{"formula": "rhombohedral Cu2LuLaO6", "sg": "No. 155", "xc": "DFT-PBEsol", "reflectance at 589 nm [%]": 41.12, "refractive index at 589 nm": 1.526, "extinction coefficient at 589 nm": 1.996, "refractive index at 193 nm": 2.351, "extinction coefficient at 193 nm": 0.737}
{"formula": "La2NiZnO6", "sg": "C2/m", "case": "neutral Zn vacancy, 40-atom cell", "xc": "DFT-HSE06", "calculated widest gap near the Fermi level [eV]": 1.381, "calculated gap between filled and empty levels [eV]": 0.000, "net spin moment of the cell [μB]": 2, "largest spin moment on one atom [μB]": 0.263}
{"formula": "tetragonal IrRhSrGe2", "sg": "No. 119", "case": "neutral Ge-on-Rh antisite defect (Ge_Rh), 25-site supercell", "xc": "mBEEF", "density of states within about 0.4 eV of the Fermi level [states/eV per atom]": 0.356}
{"formula": "triclinic Ga5In4Zn", "sg": "No. 1", "case": "Tl-on-Ga substitution (Tl_Ga) (site 2 of 5), 1-in-15 replacement", "xc": "BEEF-vdW", "density of states within about 0.4 eV of the Fermi level [states/eV per atom]": 0.395}
{"formula": "SrAg2InGa", "sg": "Imm2", "case": "(010) surface, 6.7 Å film", "xc": "r2SCAN+SOC", "work function [eV]": 3.78}
{"formula": "tetragonal Hg2SiS4", "sg": "No. 82", "case": "Ga-on-Hg substitution (Ga_Hg) (site 2 of 2), 1-in-10 replacement", "xc": "DFT (LDA)", "remark": "doubtful: it includes the strain energy of another functional's geometry", "substitution energy [eV]": 0.07}
{"formula": "monoclinic Pt8Ba2As", "sg": "No. 8", "case": "neutral As-on-Pt antisite defect (As_Pt) (next to 1 As), 33-site supercell", "xc": "DFT-PBEsol", "density of states within about 0.4 eV of the Fermi level [states/eV per atom]": 0.539}
{"formula": "tetragonal RhIr4Nb5", "sg": "No. 123", "xc": "DFT-HSE06", "remark": "doubtful: it includes the strain energy of another functional's geometry", "formation energy [eV/atom]": -0.63}
{"formula": "InTeS2", "sg": "R-3m", "xc": "DFT-PBEsol", "elastic Debye temperature [K]": 172.9}
{"formula": "tetragonal ordered Ga0.2Al0.8As (100) surface", "sg": "No. 119", "case": "film thickness 8.0 Å", "xc": "DFT-HSE06", "surface energy [J/m2]": 0.78}
{"formula": "tetragonal ordered In0.4Al0.6N", "sg": "No. 119", "case": "neutral Al-on-In antisite defect (Al_In), relative to the pure elements, supercell of 50 atoms", "xc": "DFT-r2SCAN", "formation energy [eV]": -3.04}
{"formula": "Na6Np2O7N", "sg": "Cmmm", "case": "close pair", "xc": "DFT-HSE06", "calculated gap between filled and empty levels [eV]": 0.653, "net spin moment of the cell [μB]": 6, "largest spin moment on one atom [μB]": 1.723}
{"formula": "Bi2Te3-type In2Te3", "case": "Se-on-In substitution (Se_In), 1-in-14 replacement", "xc": "optB88-vdW", "density of states within about 0.4 eV of the Fermi level [states/eV per atom]": 0.330}
{"formula": "trigonal Bi5SbTe9", "sg": "No. 156", "case": "Sn-on-Bi substitution (Sn_Bi) (site 4 of 5), 1-in-15 replacement", "xc": "r2SCAN+D3(BJ)", "lattice constant a [Å]": 4.364, "lattice constant c [Å]": 31.30, "mean distance from the doped site to its 6 nearest neighbours [Å]": 3.095, "change in volume per atom [%]": -0.651}
{"formula": "cubic AlWNbTi", "sg": "No. 216", "xc": "DFT (LDA)", "remark": "doubtful: it includes the strain energy of another functional's geometry", "formation energy [eV/atom]": -0.18}
{"formula": "NbW3S3Se5", "sg": "Pm", "case": "neutral S vacancy (site 2 of 3), 24-atom cell, from the pure elements", "xc": "r2SCAN+SOC", "remark": "doubtful: it includes the strain energy of another functional's geometry", "formation energy [eV]": 3.56}